DFT results

We ran LDA on the (100) surface plane of CaScSb [I4/mmm, #139] (d<sub>slab</sub> = 8.9 Å) and found that its workfunction is 3.44 eV. When the (110) surface plane of Sr<sub>3</sub>Cu<sub>4</sub>Al<sub>2</sub> [C2/m, #12] (d<sub>slab</sub> = 16.0 Å) is calculated with HISS, the workfunction is 2.92 eV. We ran r²SCAN+D3(BJ) on the (10-10) surface plane of Y<sub>2</sub>Pt<sub>4</sub>InGa [P-3m1, #164] (d<sub>slab</sub> = 11.5 Å) and found that its workfunction is 3.71 eV. When the (100) surface plane of Cu<sub>3</sub>Al<sub>5</sub> [C2/m, #12] (d<sub>slab</sub> = 4.6 Å) is calculated with MS-PBEl, the workfunction is 4.22 eV. When the (110) surface plane of Ta<sub>2</sub>Nb<sub>5</sub> [I4/mmm, #139] (d<sub>slab</sub> = 4.6 Å) is calculated with r²SCAN, the workfunction is 4.52 eV. When the (100) surface plane of PtPd<sub>3</sub>Ni<sub>4</sub> [I4/mmm, #139] (d<sub>slab</sub> = 5.7 Å) is calculated with r²SCAN, the workfunction is 4.73 eV. When the (110) surface plane of Ta<sub>4</sub>Ru [I4/m, #87] (d<sub>slab</sub> = 15.3 Å) is calculated with GGA-PBEsol, the workfunction is 4.09 eV. When the (10-10) surface of Mg2HfPt3 [P-3m1] (3.9 Å film) is calculated with HSE06, the workfunction is 3.63 eV. When the (10-10) surface plane of Sc<sub>4</sub>Rh<sub>2</sub>NiGa [R-3m, #166] (d<sub>slab</sub> = 6.5 Å) is calculated with r²SCAN, the workfunction is 3.37 eV. When the (100) surface plane of SrNiGa<sub>3</sub> [I4mm, #107] (d<sub>slab</sub> = 4.3 Å) is calculated with r²SCAN, the workfunction is 3.37 eV. We ran GGA-PBEsol on the (010) surface of W3MoN4 [Pmn21] (11.4 Å film) and found that its workfunction is 4.40 eV. We ran TM on the (100) surface plane of Y<sub>3</sub>Ir [Pnma, #62] (d<sub>slab</sub> = 3.6 Å) and found that its workfunction is 2.98 eV. We ran mBEEF on the (110) surface plane of LaSc<sub>2</sub>Ni [P4/mmm, #123] (d<sub>slab</sub> = 11.4 Å) and found that its workfunction is 3.17 eV. We ran HISS on the (110) surface plane of MgMo<sub>4</sub>Ir<sub>5</sub> [P4/mmm, #123] (d<sub>slab</sub> = 7.8 Å) and found that its workfunction is 4.75 eV. We ran AM05 on the (100) surface plane of YRh<sub>2</sub>GaSi [P4/nmm, #129] (d<sub>slab</sub> = 4.1 Å) and found that its workfunction is 3.83 eV. When the (010) surface plane of SrPt<sub>2</sub>As<sub>2</sub> [P2<sub>1</sub>/c, #14] (d<sub>slab</sub> = 6.7 Å) is calculated with GGA-PBEsol, the workfunction is 3.98 eV.